First-principles data

With r2SCAN meta-GGA, we obtain for Sc on the Ga site (Sc_Ga) in beta-gallium oxide in C2/m, no. 12 (on the 4i site with 6 O neighbours at a mean 2.00 Å) (remark: this charge state isn't settled) a minimum Sc–O interatomic distance in charge state +1 of 2.01 Å and an off-center displacement of Sc (charge state +1) of 0.09 Å.
With ωB97M-V//ωB97X-D3(BJ), we obtain for the gas-phase reaction Si(CH3)3(OCH3) + Si(OH)(OSiH3)3 → Si(CH3)3(OSi(OSiH3)3) + CH3OH (second reactant: a molecular model of a lone silanol; surface modeled: silica) an Eckart κ(T) for the highest transition state at T = 100 °C of 1, an Eckart κ(T) for the highest transition state at T = 200 °C of 1, an Eckart κ(T) for the highest transition state at T = 300 °C of 1 and an Eckart κ(T) for the highest transition state at T = 400 °C of 1.
Calculations on interstitial H (charge -1; 0.9 Å into the amorphous SiO2 from the interface; nearest its centre are H at 0.0 Å, Si at 1.6 Å and Hf at 2.0 Å) in a stack of a-HfO2-coated a-SiO2 with PBEsol on HSE06 geometries (remark: atoms' shifts narrowly missed their lab check; one small model of the interface) yield a defect-induced Si 2p core-level binding-energy shift without final-state effects, for an individual atom 1.6 Å from the defect centre of -0.11 eV, a defect-induced Hf 4f core-level binding-energy shift without final-state effects, for an individual atom 2.0 Å from the defect centre of -0.28 eV, a defect-induced O 1s core-level binding-energy shift without final-state effects, for an individual atom 2.2 Å from the defect centre of 1.13 eV, an initial-state O 1s BE shift due to the defect for the atom with the lower of 2 distinct values 2.3 Å from its center of -0.74 eV, an initial-state O 1s core-level shift (CLS) in binding energy due to the defect for a single atom at 2.3 Å from its centre (higher in value of 2 inequivalent sites there) of -0.31 eV and an initial-state O 1s BE shift due to the defect for the atom with the lower of 2 distinct values 2.4 Å from its center of -1.23 eV.
Calculations on trichloro(cyclopentadienyl)hafnium adsorbed on clean ruthenium (0001) surface (1.01 nm² cell, gas at 10 Pa) with transition-state theory on r²SCAN+rVV10 (remark: the adsorbed molecule has a nearly broken bond) yield a lg θ_eq for molecular adsorption at 250 °C, with no reactions considered of 0.0.
Calculations on rock salt Al0.75Sc0.25N with Lu on 12.5% of the cation sites (stress-free, one quasi-random Al30Sc12Lu6N48 cell) with r²SCAN+rVV10 yield an effective coordination number around N of 5.7 and a mean bond length around N of 2.116 Å.
With DFT (PBEsol), we obtain for a single Ca vacancy at the mixed Ca/Si-terminated CaSi(001) surface (CrB type) (ideal cut) (remark: the same calculation in r2SCAN missed its lab check on pure metals' adatoms; its lowest form is Si vacancy plus Si on Ca's site; a lower path may exist; may not be converged with the cell's size; this ideal face wouldn't be stable in equilibrium) a diffusion activation energy Q = E_f + E_m across [100], stoichiometric crystal at 300 °C of 3.36 eV.
Calculations on the reaction S-H* + MoO2Cl2 → S-MoO2Cl* + HCl (first ligand exchange) on zinc-blende ZnS(110), with one H2S for each top Zn, a third of them split into SH and H (1.22 nm² cell) with r²SCAN+rVV10 (remark: the reference surface relaxed to a lower form) yield a ZPE(TS) − ZPE(adsorbed state) of -0.10 eV, a difference in zero-point energy between the transition state and the separated reactants of -0.07 eV, a zero-point vibrational energy (ZPVE) correction to the adsorption energy of the reactant before it reacts of 0.03 eV and a change in the reaction energy on including ZPE, for separated reactants going to separated products of -0.05 eV.
Calculations on the gas-phase reaction VBr → V + Br with PBE0-D3(BJ) yield a d(V-Br) to the leaving ligand in the reactant of 2.371 Å, a total Mayer-Wiberg bond order to the leaving ligand of 0.76, a relaxed force constant of the bond that breaks of 171 N/m, a q_Bader(LG), reactant (LG = leaving group) of -0.68 e and an electronic dissociation energy with fragments kept at their geometries in the reactant of 413 kJ/mol.